DFT-HSE06 gives Ca2CuRhO6 in P21/c a calculated gap of one spin of 3.88 eV.